## tetragonal V5WRu4(110) surface (space group P4/mmm, No. 123), 8.5-Å-thick slab
HSE06 results
remark: doubtful: it includes the strain energy of another functional's geometry
γ_surf: 2.76 J/m2

## Mg4Cu2Zn (space group R-3m), (0001) surface, 14.1 Å film
LDA results
remark: doubtful: it includes the strain energy of another functional's geometry
γ_surf: 0.96 J/m2

## tetragonal CaNiSiGe2(100) surface (space group I4mm, No. 107), 8.4-Å-thick slab
TM results
remark: doubtful: it includes the strain energy of another functional's geometry
γ_surf: 1.10 J/m2

## cubic ZrIrCoZn(110) surface (space group F-43m, No. 216), 8.7-Å-thick slab
MS-PBEl results
remark: doubtful: it includes the strain energy of another functional's geometry
γ_surf: 2.07 J/m2

## orthorhombic YCuO3(100) surface (space group Pnma, No. 62), 9.3-Å-thick slab
HSE06 results
γ_surf: 1.02 J/m2

## Sc4Ni2GaGe4 (space group C2/m), (110) surface, 11.4 Å film
SevenNet-0 (machine-learned potential) results
γ_surf: 1.32 J/m2

## orthorhombic Al3P2Sb(100) surface (space group Imm2, No. 44), 12.1-Å-thick slab
PBEsol results
γ_surf: 0.77 J/m2

## tetragonal ZrW4Mo5(101) surface (space group P4/mmm, No. 123), 12.4-Å-thick slab
rev-vdW-DF2 results
remark: doubtful: it includes the strain energy of another functional's geometry
γ_surf: 3.56 J/m2